DFT results

* MnV4O10 (C2): r2SCANh computed direct band gap 1.40 eV, ρ_calc 4.62 g/cm3, energy relative to the most stable decomposition products 25 meV/atom